Relaxed structures from a DFT study of a Ga vacancy near the interface of pseudomorphic Al0.25Ga0.75N on GaN(0001)

They can include metastable forms and reference structures, such as a clean host or a free molecule. Learned potentials proposed many of the starting structures, and made any amorphous part.

A periodic cell (Al20Ga139N160, charge -2, net moment 1 μB), relaxed in HSE06:
319
Lattice="12.7344 0 0 0 11.0283 0 0 0 25.7721" pbc="T T T"
N 3.182 1.839 0.658
N 6.367 1.842 0.706
N 9.547 1.839 0.66
N 12.732 1.841 0.701
N 1.588 4.593 0.701
N 4.776 4.594 0.706
N 7.955 4.595 0.71
N 11.142 4.594 0.705
N 3.182 7.354 0.704
N 6.366 7.352 0.663
N 9.548 7.354 0.706
N 12.732 7.351 0.658
N 1.591 10.108 0.7
N 4.772 10.108 0.705
N 7.959 10.109 0.706
N 11.137 10.108 0.701
Ga 1.594 0.922 1.336
Ga 4.768 0.923 1.336
Ga 7.962 0.922 1.341
Ga 11.135 0.922 1.336
Ga 3.18 3.671 1.339
Ga 9.55 3.671 1.342
Ga 1.584 6.434 1.336
Ga 4.778 6.436 1.34
Ga 7.953 6.437 1.344
Ga 11.145 6.436 1.34
Ga 6.365 9.185 1.34
Ga 12.732 9.184 1.336
Ga 6.365 3.677 1.355
Ga 12.732 3.676 1.351
Ga 3.179 9.191 1.351
Ga 9.549 9.19 1.353
N 1.591 0.922 3.278
N 4.774 0.922 3.281
N 7.958 0.921 3.291
N 11.136 0.922 3.278
N 3.181 3.676 3.285
N 6.365 3.678 3.3
N 9.548 3.675 3.291
N 12.731 3.678 3.292
N 1.587 6.43 3.281
N 4.777 6.434 3.289
N 7.954 6.436 3.294
N 11.139 6.433 3.286
N 3.18 9.191 3.293
N 6.366 9.188 3.289
N 9.546 9.19 3.294
N 12.73 9.187 3.278
Ga 3.179 1.838 3.94
Ga 6.364 1.837 3.941
Ga 9.552 1.837 3.944
Ga 12.731 1.836 3.938
Ga 1.589 4.593 3.944
Ga 4.769 4.595 3.943
Ga 7.959 4.597 3.942
Ga 11.142 4.597 3.945
Ga 3.177 7.348 3.931
Ga 6.364 7.354 3.946
Ga 9.552 7.354 3.945
Ga 12.732 7.352 3.941
Ga 1.58 10.114 3.94
Ga 4.774 10.114 3.93
Ga 7.958 10.11 3.943
Ga 11.142 10.112 3.938
N 3.192 1.84 5.868
N 6.367 1.841 5.889
N 9.545 1.84 5.889
N 12.722 1.837 5.867
N 1.59 4.587 5.889
N 4.771 4.599 5.889
N 7.957 4.601 5.891
N 11.139 4.595 5.888
N 0.001 7.34 5.869
N 3.176 7.347 5.874
N 6.362 7.357 5.894
N 9.55 7.356 5.891
N 1.58 10.113 5.872
N 4.774 10.116 5.874
N 7.954 10.111 5.89
N 11.134 10.117 5.867
Ga 4.764 0.924 6.532
Ga 7.958 0.92 6.536
Ga 11.149 0.914 6.535
Ga 3.177 3.664 6.547
Ga 6.363 3.681 6.533
Ga 9.552 3.677 6.536
Ga 12.731 3.659 6.547
Ga 1.581 6.43 6.534
Ga 4.763 6.438 6.537
Ga 7.96 6.441 6.537
Ga 11.151 6.437 6.548
Ga 3.153 9.204 6.488
Ga 6.358 9.2 6.537
Ga 9.562 9.199 6.547
Ga 1.587 0.918 6.583
Ga 12.73 9.189 6.583
N 1.607 1.066 8.428
N 3.397 9.065 8.397
N 12.606 9.098 8.428
N 4.782 0.936 8.483
N 7.952 0.925 8.488
N 11.136 0.918 8.481
N 3.205 3.706 8.491
N 6.369 3.685 8.488
N 9.536 3.667 8.487
N 12.708 3.684 8.493
N 1.58 6.418 8.483
N 4.776 6.439 8.489
N 7.95 6.439 8.489
N 11.116 6.401 8.491
N 6.361 9.203 8.489
N 9.52 9.201 8.493
Ga 0.041 1.791 9.108
Ga 3.144 1.825 9.112
Ga 6.364 1.846 9.124
Ga 9.561 1.827 9.119
Ga 1.58 4.577 9.114
Ga 4.775 4.602 9.127
Ga 7.961 4.601 9.122
Ga 11.133 4.587 9.126
Ga 3.148 7.313 9.149
Ga 6.36 7.365 9.121
Ga 9.559 7.364 9.113
Ga 12.724 7.385 9.11
Ga 7.957 10.116 9.126
Ga 11.2 10.092 9.108
Ga 4.785 10.155 9.151
N 3.191 1.849 11.081
N 6.367 1.838 11.086
N 9.548 1.836 11.079
N 12.73 1.838 11.082
N 1.592 4.595 11.083
N 4.778 4.601 11.088
N 7.96 4.598 11.084
N 11.132 4.592 11.09
N 3.183 7.34 11.092
N 12.726 7.339 11.079
N 6.365 7.356 11.08
N 9.546 7.351 11.081
N 4.784 10.115 11.093
N 7.953 10.112 11.087
N 11.138 10.11 11.082
N 1.6 10.103 11.29
Ga 1.595 0.883 11.675
Ga 4.76 0.926 11.717
Ga 7.961 0.92 11.713
Ga 11.153 0.911 11.703
Ga -0.001 3.664 11.693
Ga 3.179 3.67 11.709
Ga 6.365 3.677 11.704
Ga 9.551 3.669 11.713
Ga 1.577 6.437 11.713
Ga 4.774 6.437 11.719
Ga 7.958 6.439 11.71
Ga 11.147 6.436 11.708
Ga 0.032 9.202 11.673
Ga 3.155 9.204 11.697
Ga 6.364 9.193 11.719
Ga 9.56 9.195 11.694
N 4.747 0.937 13.689
N 7.988 0.936 13.684
N 11.11 0.936 13.682
N 1.622 0.966 13.701
N 3.187 3.648 13.684
N 9.546 3.639 13.683
N 6.368 3.675 13.66
N 12.73 3.68 13.657
N 1.561 6.449 13.687
N 4.811 6.446 13.686
N 7.927 6.449 13.681
N 11.165 6.445 13.683
N 12.708 9.139 13.7
N 3.215 9.171 13.688
N 6.372 9.155 13.686
N 9.545 9.19 13.656
Ga 1.59 10.109 14.209
Ga 0.004 1.839 14.281
Al 3.178 1.841 14.275
Ga 6.366 1.838 14.288
Al 9.553 1.834 14.273
Ga 1.588 4.594 14.283
Ga 4.776 4.594 14.287
Ga 7.957 4.594 14.287
Ga 11.143 4.593 14.283
Ga 3.185 7.351 14.293
Al 6.367 7.353 14.276
Ga 9.552 7.356 14.283
Al 12.729 7.354 14.273
Ga 4.775 10.106 14.294
Ga 7.963 10.107 14.286
Ga 11.145 10.104 14.281
N 3.19 1.841 16.182
N 9.549 1.838 16.176
N 12.733 7.344 16.181
N 6.367 7.352 16.178
N 1.623 10.091 16.227
N 6.37 1.874 16.254
N 12.729 1.875 16.255
N 1.561 4.574 16.253
N 4.808 4.577 16.254
N 7.928 4.578 16.252
N 11.17 4.576 16.252
N 3.184 7.379 16.261
N 9.549 7.387 16.252
N 4.752 10.094 16.262
N 7.989 10.092 16.253
N 11.107 10.093 16.255
Ga 1.598 0.914 16.823
Ga 4.769 0.924 16.846
Ga 7.966 0.922 16.845
Ga 11.136 0.922 16.841
Ga 3.183 3.667 16.845
Al 6.367 3.676 16.843
Ga 9.55 3.667 16.843
Al 12.733 3.674 16.84
Ga 1.583 6.434 16.845
Ga 4.782 6.436 16.847
Ga 7.952 6.438 16.845
Ga 11.149 6.436 16.843
Ga 0.006 9.185 16.823
Al 3.177 9.193 16.825
Ga 6.368 9.183 16.847
Al 9.552 9.191 16.841
N 6.367 3.676 18.74
N 12.733 3.677 18.739
N 3.182 9.19 18.731
N 9.549 9.189 18.74
N 1.624 0.937 18.799
N 4.744 0.938 18.811
N 7.991 0.937 18.809
N 11.108 0.938 18.808
N 3.183 3.639 18.809
N 9.549 3.638 18.808
N 1.558 6.45 18.81
N 4.809 6.451 18.811
N 7.926 6.451 18.809
N 11.172 6.451 18.808
N -0.001 9.152 18.799
N 6.368 9.151 18.811
Ga 0.001 1.843 19.398
Al 3.181 1.837 19.4
Ga 6.367 1.845 19.406
Al 9.551 1.837 19.405
Ga 1.584 4.591 19.405
Ga 4.781 4.591 19.406
Ga 7.952 4.591 19.406
Ga 11.148 4.591 19.404
Al -0.001 7.354 19.399
Ga 3.182 7.361 19.4
Al 6.367 7.352 19.407
Ga 9.55 7.359 19.405
Ga 1.597 10.105 19.395
Ga 4.766 10.104 19.401
Ga 7.965 10.105 19.406
Ga 11.138 10.104 19.399
N 3.182 1.838 21.294
N 9.549 1.838 21.297
N 6.367 7.352 21.298
N 12.733 7.352 21.293
N -0.001 1.875 21.362
N 6.367 1.876 21.367
N 1.558 4.576 21.366
N 4.807 4.576 21.367
N 7.925 4.576 21.367
N 11.173 4.576 21.366
N 3.183 7.39 21.364
N 9.549 7.389 21.366
N 1.623 10.09 21.36
N 4.742 10.09 21.364
N 7.99 10.091 21.367
N 11.109 10.09 21.363
Ga 1.598 0.922 21.963
Ga 4.766 0.923 21.966
Ga 7.965 0.923 21.969
Ga 11.134 0.923 21.964
Ga 3.182 3.667 21.966
Al 6.366 3.676 21.971
Ga 9.55 3.667 21.968
Al 12.733 3.675 21.967
Ga 1.583 6.438 21.965
Ga 4.781 6.438 21.968
Ga 7.95 6.437 21.97
Ga 11.149 6.438 21.966
Ga -0.001 9.182 21.963
Al 3.182 9.19 21.966
Ga 6.365 9.182 21.968
Al 9.55 9.19 21.968
N 1.625 0.939 23.919
N 4.74 0.939 23.922
N 7.992 0.939 23.924
N 11.106 0.939 23.921
N 3.182 3.636 23.922
N 9.548 3.637 23.924
N 6.366 3.677 23.863
N 12.732 3.676 23.858
N 1.556 6.453 23.921
N 4.808 6.453 23.924
N 7.923 6.452 23.925
N 11.175 6.453 23.922
N 3.182 9.19 23.858
N 6.365 9.15 23.924
N 9.548 9.19 23.86
N 12.732 9.15 23.919
Al 3.182 1.838 24.536
Ga 6.366 1.843 24.53
Al 9.549 1.838 24.538
Ga 12.733 1.843 24.527
Ga 1.585 4.592 24.527
Ga 4.778 4.593 24.531
Ga 7.953 4.593 24.533
Ga 11.145 4.592 24.53
Ga 3.182 7.357 24.529
Al 6.366 7.352 24.54
Ga 9.549 7.357 24.531
Al 12.732 7.352 24.536
Ga 1.594 10.107 24.526
Ga 4.769 10.106 24.529
Ga 7.962 10.107 24.53
Ga 11.136 10.107 24.527

A periodic cell (Al20Ga139N160, charge -3), relaxed in HSE06:
319
Lattice="12.7344 0 0 0 11.0283 0 0 0 25.7721" pbc="T T T"
N 3.182 1.838 0.652
N 6.366 1.841 0.701
N 9.547 1.838 0.657
N 12.732 1.84 0.697
N 1.588 4.592 0.696
N 4.776 4.593 0.701
N 7.955 4.594 0.706
N 11.142 4.593 0.701
N 3.182 7.352 0.697
N 6.366 7.351 0.658
N 9.548 7.353 0.702
N 12.732 7.35 0.653
N 1.591 10.107 0.694
N 4.772 10.107 0.698
N 7.959 10.108 0.701
N 11.138 10.107 0.697
Ga 1.595 0.919 1.339
Ga 4.768 0.921 1.338
Ga 7.962 0.921 1.343
Ga 11.136 0.921 1.338
Ga 3.18 3.669 1.341
Ga 9.549 3.67 1.345
Ga 1.584 6.433 1.339
Ga 4.778 6.435 1.343
Ga 7.952 6.437 1.347
Ga 11.146 6.435 1.343
Ga -0.001 9.183 1.34
Ga 6.364 9.184 1.342
Ga 6.364 3.675 1.357
Ga 12.733 3.675 1.354
Ga 3.18 9.189 1.352
Ga 9.549 9.19 1.355
N 1.591 0.919 3.275
N 4.774 0.92 3.275
N 7.958 0.919 3.288
N 11.136 0.92 3.275
N 3.181 3.674 3.282
N 6.365 3.676 3.298
N 9.548 3.674 3.29
N 12.732 3.676 3.29
N 1.588 6.428 3.276
N 4.777 6.432 3.284
N 7.955 6.435 3.292
N 11.14 6.433 3.284
N 3.181 9.188 3.284
N 6.366 9.186 3.284
N 9.547 9.188 3.292
N 12.732 9.186 3.276
Ga -0.001 1.833 3.943
Ga 3.18 1.834 3.946
Ga 6.362 1.834 3.945
Ga 9.552 1.835 3.948
Ga 1.59 4.593 3.949
Ga 4.768 4.596 3.949
Ga 7.957 4.596 3.947
Ga 11.144 4.596 3.949
Ga 0.001 7.352 3.947
Ga 3.178 7.351 3.944
Ga 9.552 7.353 3.95
Ga 4.77 10.109 3.943
Ga 7.956 10.107 3.949
Ga 11.145 10.109 3.943
Ga 6.361 7.354 3.953
Ga 1.589 10.108 3.956
N 3.192 1.836 5.868
N 6.368 1.84 5.887
N 9.545 1.84 5.888
N 12.721 1.835 5.866
N 1.59 4.583 5.889
N 4.773 4.595 5.888
N 7.957 4.6 5.891
N 11.14 4.595 5.888
N 0.003 7.34 5.869
N 3.176 7.339 5.867
N 6.362 7.355 5.893
N 9.552 7.355 5.892
N 1.589 10.107 5.872
N 4.778 10.117 5.867
N 7.957 10.108 5.888
N 11.136 10.117 5.867
Ga 4.764 0.912 6.537
Ga 7.956 0.916 6.537
Ga 11.15 0.912 6.537
Ga 6.361 3.677 6.538
Ga 9.553 3.677 6.538
Ga 1.59 6.432 6.54
Ga 7.957 6.442 6.542
Ga 1.589 0.901 6.591
Ga 0 3.657 6.552
Ga 3.178 3.657 6.551
Ga 4.757 6.441 6.552
Ga 11.156 6.441 6.552
Ga 0.013 9.195 6.591
Ga 3.166 9.194 6.592
Ga 6.349 9.2 6.551
Ga 9.565 9.2 6.552
N 1.589 1.095 8.426
N 3.335 9.095 8.428
N 12.58 9.096 8.427
N 4.782 0.923 8.483
N 7.956 0.924 8.488
N 11.131 0.923 8.482
N 3.208 3.696 8.493
N 6.376 3.668 8.491
N 9.537 3.668 8.488
N 12.705 3.696 8.496
N 1.59 6.417 8.484
N 4.794 6.404 8.493
N 7.957 6.436 8.491
N 11.118 6.405 8.493
N 6.391 9.204 8.493
N 9.522 9.204 8.495
Ga 0.033 1.806 9.106
Ga 3.146 1.808 9.104
Ga 6.356 1.827 9.119
Ga 9.557 1.829 9.117
Ga 1.59 4.585 9.108
Ga 4.779 4.594 9.123
Ga 7.958 4.599 9.118
Ga 11.132 4.595 9.123
Ga 0.008 7.391 9.102
Ga 3.171 7.389 9.104
Ga 6.352 7.368 9.107
Ga 9.561 7.367 9.109
Ga 4.725 10.094 9.106
Ga 7.955 10.112 9.124
Ga 11.192 10.094 9.107
N 3.189 1.846 11.08
N 6.366 1.834 11.087
N 9.546 1.837 11.081
N 12.723 1.844 11.085
N 1.591 4.594 11.083
N 4.779 4.595 11.091
N 7.959 4.597 11.085
N 11.129 4.595 11.091
N 3.186 7.337 11.084
N 12.726 7.339 11.079
N 6.366 7.354 11.077
N 9.546 7.351 11.083
N 4.784 10.112 11.085
N 7.953 10.113 11.092
N 11.131 10.112 11.085
N 1.584 10.111 11.378
Ga 1.59 0.897 11.674
Ga 4.758 0.913 11.701
Ga 7.958 0.919 11.709
Ga 11.15 0.913 11.701
Ga 3.18 3.667 11.7
Ga 6.364 3.672 11.697
Ga 9.549 3.67 11.709
Ga 12.732 3.67 11.689
Ga 1.587 6.441 11.696
Ga 4.769 6.438 11.701
Ga 7.954 6.439 11.702
Ga 11.147 6.438 11.701
Ga 0.018 9.197 11.674
Ga 3.157 9.201 11.661
Ga 6.356 9.194 11.703
Ga 9.555 9.196 11.691
N 4.745 0.937 13.685
N 7.987 0.936 13.685
N 11.107 0.937 13.685
N 1.619 0.98 13.708
N 3.187 3.649 13.683
N 9.544 3.638 13.684
N 6.368 3.673 13.659
N 12.727 3.683 13.658
N 1.559 6.449 13.683
N 4.811 6.444 13.682
N 7.927 6.448 13.68
N 11.162 6.444 13.683
N 12.694 9.132 13.708
N 3.219 9.167 13.68
N 6.372 9.154 13.683
N 9.541 9.189 13.658
Ga 1.59 10.108 14.16
Ga 0.001 1.842 14.278
Al 3.179 1.843 14.27
Ga 6.362 1.835 14.28
Al 9.551 1.834 14.268
Ga 1.588 4.595 14.274
Ga 4.776 4.595 14.277
Ga 7.955 4.594 14.28
Ga 11.14 4.594 14.278
Ga 3.185 7.352 14.278
Al 6.364 7.353 14.265
Ga 9.55 7.355 14.277
Al 12.727 7.35 14.269
Ga 4.772 10.103 14.28
Ga 7.958 10.106 14.279
Ga 11.14 10.103 14.279
N 3.19 1.842 16.18
N 9.546 1.838 16.175
N 1.559 4.573 16.25
N 12.731 7.341 16.18
N 6.366 7.352 16.174
N 1.621 10.09 16.212
N 6.368 1.873 16.252
N 12.726 1.875 16.256
N 4.807 4.577 16.251
N 7.927 4.578 16.25
N 11.168 4.576 16.251
N 3.183 7.377 16.256
N 9.547 7.386 16.25
N 4.751 10.094 16.257
N 7.987 10.091 16.252
N 11.103 10.094 16.256
Ga 1.597 0.91 16.808
Ga 4.768 0.922 16.838
Ga 7.964 0.921 16.838
Ga 11.134 0.922 16.837
Ga 3.182 3.667 16.837
Al 6.365 3.675 16.836
Ga 9.549 3.667 16.838
Al 12.732 3.674 16.834
Ga 1.583 6.433 16.836
Ga 4.78 6.436 16.837
Ga 7.95 6.437 16.837
Ga 11.147 6.436 16.838
Ga 0.009 9.187 16.808
Al 3.173 9.193 16.809
Ga 6.365 9.182 16.838
Al 9.55 9.19 16.836
N 6.366 3.675 18.736
N 12.732 3.677 18.736
N 3.181 9.19 18.722
N 9.547 9.188 18.737
N 1.623 0.936 18.792
N 4.743 0.938 18.806
N 7.99 0.937 18.806
N 11.106 0.937 18.806
N 3.182 3.639 18.805
N 9.548 3.637 18.805
N 1.557 6.45 18.805
N 4.808 6.45 18.806
N 7.924 6.45 18.805
N 11.171 6.45 18.806
N 6.366 9.15 18.806
N 12.733 9.151 18.792
Ga 0.001 1.842 19.391
Al 3.179 1.836 19.392
Ga 6.365 1.844 19.4
Al 9.549 1.836 19.4
Ga 1.583 4.591 19.398
Ga 4.779 4.591 19.399
Ga 7.95 4.59 19.4
Ga 11.147 4.59 19.399
Ga 3.181 7.362 19.391
Al 6.365 7.351 19.4
Ga 9.548 7.358 19.4
Al 12.732 7.354 19.392
Ga 1.595 10.105 19.386
Ga 4.764 10.103 19.392
Ga 7.963 10.104 19.4
Ga 11.137 10.103 19.392
N 3.181 1.837 21.287
N 9.548 1.838 21.293
N 6.366 7.351 21.293
N 12.732 7.351 21.287
N 6.365 1.875 21.363
N 12.733 1.874 21.357
N 1.557 4.575 21.361
N 4.806 4.575 21.362
N 7.924 4.575 21.363
N 11.172 4.575 21.362
N 3.182 7.389 21.357
N 9.548 7.388 21.362
N 1.622 10.089 21.353
N 4.741 10.089 21.358
N 7.989 10.09 21.362
N 11.108 10.089 21.357
Ga 1.597 0.921 21.958
Ga 4.765 0.922 21.96
Ga 7.964 0.922 21.965
Ga 11.134 0.922 21.96
Ga 3.181 3.666 21.962
Al 6.365 3.675 21.966
Ga 9.548 3.667 21.966
Al 12.732 3.674 21.963
Ga 1.582 6.437 21.96
Ga 4.78 6.437 21.963
Ga 7.949 6.436 21.966
Ga 11.149 6.437 21.963
Al 3.18 9.189 21.96
Ga 6.364 9.181 21.963
Al 9.549 9.189 21.964
Ga 12.733 9.181 21.959
N 1.624 0.938 23.913
N 4.739 0.938 23.916
N 7.991 0.938 23.919
N 11.105 0.938 23.916
N 3.182 3.635 23.916
N 9.548 3.636 23.92
N 6.366 3.676 23.858
N 12.731 3.675 23.854
N 1.555 6.452 23.915
N 4.808 6.452 23.917
N 7.922 6.451 23.92
N 11.174 6.452 23.917
N 6.365 9.149 23.918
N 12.732 9.149 23.914
N 3.181 9.189 23.852
N 9.548 9.189 23.855
Al 3.181 1.837 24.534
Ga 6.365 1.842 24.529
Al 9.549 1.837 24.537
Ga 12.733 1.842 24.526
Ga 1.585 4.591 24.526
Ga 4.777 4.591 24.529
Ga 7.952 4.592 24.533
Ga 11.145 4.591 24.529
Ga 3.181 7.357 24.527
Al 6.365 7.351 24.538
Ga 9.549 7.356 24.53
Al 12.732 7.351 24.535
Ga 1.594 10.105 24.524
Ga 4.768 10.105 24.527
Ga 7.961 10.105 24.529
Ga 11.136 10.105 24.527
